{"compound": "Ta2W4Mo", "space_group": "Cm", "system": "(010) surface, 11.2 Å film", "method": "r2SCAN+SOC", "remark": "doubtful: it includes the strain energy of another functional's geometry", "surface energy [J/m2]": 3.30}
{"compound": "Ta4NbGe3 (010) surface", "space_group": "I4/mcm", "system": "10.1 Å thin film", "method": "DFT (r2SCAN)", "avg. NN distance rNN [Å]": 2.627, "vertical distance between the film's topmost and bottommost nuclei [Å]": 9.086, "shortest interatomic contact [Å]": 2.568}
{"compound": "HfTiNi2Si2", "space_group": "R3m", "method": "DFT (PBEsol)", "directional harmonic mean hole mass ⟨1/mh*⟩⁻¹ [m_0]": 0.939, "GH [GPa]": 96.29, "Young's modulus (Voigt–Reuss–Hill average) [GPa]": 242.6, "elastic modulus C11 [GPa]": 299.3, "elastic modulus C12 [GPa]": 101.5}
{"compound": "CuSnSb", "space_group": "P3m1", "method": "DFT (LDA)", "calculated band-gap energy [eV]": 0.00}
{"compound": "SrZnGa2", "space_group": "Cmcm", "method": "PET-OMAD-S (machine-learned potential)", "bulk elastic modulus [GPa]": 50}
{"compound": "YbZn2As2 (11-20) surface", "space_group": "P-3m1", "system": "6.2 Å thin film", "method": "DFT (r2SCAN)", "conduction band minimum below the vacuum level [eV]": 3.64}
{"compound": "TaW2S6", "space_group": "Cm", "system": "isolated sheet, N = 2 layers", "method": "HSE06+D3(BJ)", "calculated band-gap energy [eV]": 0.00}
{"compound": "HfCoAl2 (001) surface", "space_group": "Cmcm", "system": "9.9 Å thin film", "method": "DFT (PBEsol)", "surface energy [J/m2]": 2.20}
{"compound": "YNiSn", "space_group": "P31m", "system": "neutral nickel vacancy (V_Ni) (next to 6 Sn and 3 Y), 27-atom cell, μi = μi(pure element)", "method": "DFT (r2SCAN)", "formation energy E_f [eV]": 1.31}
{"compound": "In8Si3GeO4", "space_group": "C2", "method": "SevenNet-l3i5 (machine-learned potential)", "transverse sound velocity vt of the polycrystalline aggregate [km s⁻¹]": 1.375, "θD^el [K]": 162.9}
{"compound": "Mn2Fe5Co", "space_group": "R3m", "system": "nickel atom occupying an iron lattice site (Ni_Fe) (site 5 of 5), 20% Ni doping", "method": "vdW-DF3-opt2", "average DOS within approximately ±0.4 eV of the Fermi level [states/eV per atom]": 1.592}
{"compound": "MgPb2SSe2 (100) surface", "space_group": "Imm2", "system": "4.1 Å thin film", "method": "DFT (LDA)", "conduction band minimum below the vacuum level [eV]": 3.29}
{"compound": "Mg2ZnN2", "space_group": "I4/mmm", "system": "(110) surface, 11.1 Å film", "method": "DFT (PBEsol)", "surface energy [J/m2]": 0.72}
{"compound": "InSiTe3", "system": "neutral Te vacancy in a sheet, 30-atom cell, from the pure elements", "method": "DFT (LDA)", "remark": "doubtful: it includes the strain energy of another functional's geometry", "formation energy E_f [eV]": 1.36}
{"compound": "YFBr2", "system": "isolated sheet", "method": "hybrid DFT (HSE06)", "calculated width of the largest electronic gap close to EF [eV]": 5.030, "calculated gap between the highest occupied and lowest unoccupied levels [eV]": 5.030}
{"compound": "Ba4Au2AsP", "space_group": "P2/m", "system": "neutral copper at an interstitial site (Cu_i), simulation box of 32 atoms", "method": "DFT (r2SCAN)", "remark": "doubtful", "total spin magnetic moment of the cell [Bohr magnetons]": 0.005, "maximum site-projected spin moment [Bohr magnetons]": 0.000}